Simulation summary

rhombohedral Cs2AgSc3F12 (R-3m) by DFT (r2SCAN) -> conduction-band density-of-states effective mass 0.72 m0, electron effective density of states (Nc) at 300 K 1.5e+19 cm^-3, splitting between the lowest and second-lowest conduction bands 0.20 eV, hole eff. mass 21 m0, valence-band density-of-states effective mass 24 m0, effective density of states in the valence band at 300 K 2.9e+21 cm^-3
monoclinic NH4Ho(SO4)2·H2O (P2_1/c) by DFT (r2SCAN) -> conduction-band density-of-states effective mass 0.55 m0, electron effective density of states (Nc) at 300 K 1e+19 cm^-3, splitting between the lowest and second-lowest conduction bands 0.23 eV, hole eff. mass 22 m0, valence-band density-of-states effective mass 14 m0, effective density of states in the valence band at 300 K 1.3e+21 cm^-3
monoclinic C10H12La2O16 (P2_1/c) by r2SCAN+rVV10 -> conduction-band density-of-states effective mass 13 m0, electron effective density of states (Nc) at 300 K 1.2e+21 cm^-3, splitting between the lowest and second-lowest conduction bands 0.00 eV, hole eff. mass 9.3 m0, valence-band density-of-states effective mass 11 m0, effective density of states in the valence band at 300 K 9e+20 cm^-3
rhombohedral MgSi(BO3)2 (R-3) by DFT (r2SCAN) -> conduction-band density-of-states effective mass 1.4 m0, electron effective density of states (Nc) at 300 K 4.3e+19 cm^-3, splitting between the lowest and second-lowest conduction bands 1.62 eV, hole eff. mass 2.1 m0, valence-band density-of-states effective mass 5.5 m0, effective density of states in the valence band at 300 K 3.2e+20 cm^-3
trigonal Ba3Nb2VO9 (P-3m1) by r2SCAN+U -> conduction-band density-of-states effective mass 2.1 m0, electron effective density of states (Nc) at 300 K 7.6e+19 cm^-3, energy offset of the next same-spin conduction band 0.12 eV, hole eff. mass 2.2 m0, valence-band density-of-states effective mass 5.2 m0, effective density of states in the valence band at 300 K 3e+20 cm^-3
Rb2(N3)Br (P4/mbm) by r2SCAN+rVV10 -> conduction-band density-of-states effective mass 0.98 m0, electron effective density of states (Nc) at 300 K 2.4e+19 cm^-3, splitting between the lowest and second-lowest conduction bands 0.22 eV, hole eff. mass 2.6 m0, valence-band density-of-states effective mass 4.4 m0, effective density of states in the valence band at 300 K 2.3e+20 cm^-3
monoclinic Ag2Mg3Br8 (C2/m) by r2SCAN+rVV10 -> conduction-band density-of-states effective mass 0.33 m0, electron effective density of states (Nc) at 300 K 4.9e+18 cm^-3, splitting between the lowest and second-lowest conduction bands 1.18 eV, hole eff. mass 2.2 m0, valence-band density-of-states effective mass 4.5 m0, effective density of states in the valence band at 300 K 2.4e+20 cm^-3
tetragonal Mg30NiMnO32 (P4/mmm) by r2SCAN+U -> conduction-band density-of-states effective mass 12 m0, electron effective density of states (Nc) at 300 K 1.1e+21 cm^-3, energy offset of the next same-spin conduction band 0.00 eV, separation between the spin-up and spin-down conduction band minima 0.68 eV, hole eff. mass 6.8 m0, valence-band density-of-states effective mass 6.9 m0
NaCdZn2F7 (Imma) by DFT (r2SCAN) -> conduction-band density-of-states effective mass 0.51 m0, electron effective density of states (Nc) at 300 K 9e+18 cm^-3, splitting between the lowest and second-lowest conduction bands 3.03 eV, hole eff. mass 2.3 m0, valence-band density-of-states effective mass 3.1 m0, effective density of states in the valence band at 300 K 1.4e+20 cm^-3
orthorhombic Cs2KScAs2 (Ibam) by r2SCAN+rVV10 -> conduction-band density-of-states effective mass 0.59 m0, electron effective density of states (Nc) at 300 K 1.1e+19 cm^-3, splitting between the lowest and second-lowest conduction bands 0.06 eV, hole eff. mass 1.0 m0, valence-band density-of-states effective mass 2.1 m0, effective density of states in the valence band at 300 K 7.9e+19 cm^-3
rhombohedral NaScIn2Br6 (R3) by r2SCAN+rVV10 -> conduction-band density-of-states effective mass 8.2 m0, electron effective density of states (Nc) at 300 K 5.9e+20 cm^-3, splitting between the lowest and second-lowest conduction bands 0.00 eV, hole eff. mass 1.9 m0, valence-band density-of-states effective mass 2.0 m0, effective density of states in the valence band at 300 K 7.1e+19 cm^-3
monoclinic BaCuInF7 (C2/c) by DFT (r2SCAN) -> conduction-band density-of-states effective mass 29 m0, electron effective density of states (Nc) at 300 K 4e+21 cm^-3, energy offset of the next same-spin conduction band 0.00 eV, valence-band density-of-states effective mass 32 m0, effective density of states in the valence band at 300 K 4.5e+21 cm^-3, energy offset ΔE to the next same-spin valence band 0.00 eV